First-principles data

* Sr2Ag4ZnSn3 (P-4m2), neutral Ag vacancy (site 3 of 3), 30-atom cell: DFT (r2SCAN) mean radial displacement of the defect's first coordination shell (positive outward) -0.282 angstrom, maximum atomic displacement in the host lattice 0.489 angstrom
* ZrTiSe₄ (zirconium titanium selenide) (#10), N_Se defect (next to 2 Ti and 1 Zr), site fraction 1/16: r2SCAN+D3(BJ) DOS within ~0.4 eV of EF 0.208 states/eV per atom
* CdHgZn₄S₆ (cadmium mercury zinc sulfide) (#156), Hᵢ× defect, 36-atom supercell: optB86b-vdW (remark: doubtful: the moment doesn't fit the electron count, so bands are partly filled on this k-mesh) computed maximum gap around the Fermi energy 0.615 eV, computed energy gap between occupied and unoccupied states 0.000 eV
* NbVAl₂ intermetallic (#123): MACE-MPA-0 (machine-learned potential) (remark: doubtful: the cell is unstable against strain in DFT) modulus of rigidity (Hill average) 52.52 GPa, VRH-averaged elastic modulus E 142.8 GPa, elastic constant C11 195.4 GPa, elastic constant C12 178.3 GPa, elastic constant C13 130.4 GPa, elastic constant C33 254.6 GPa
* AlBN₂ (100) (#115), 7.0 Å thick: DFT (PBEsol) E_surf 2.1 J/m2
* Fe₄Pd₄Ni₅ intermetallic (#87), (100) face, 9.4 Å thick: AM05 DOS within ~0.2 eV of EF 0.851 states/eV per atom, spin polarization near the Fermi level -64.72 %, largest single-site spin moment (m_max) 3.162 μB
* Au7ZnIn2Sb2 (Fmmm), Pt substituting for Au (6-fold site), 1 in 14: r2SCAN+rVV10 DOS within ~0.4 eV of EF 0.331 states/eV per atom
* SnO2 (P-3m1), sheet, 3 layers: PBEsol+D3 CBM depth below vacuum 6.0 eV; vs experiment: SnO2 (P42/mnm): electron affinity 4.8 eV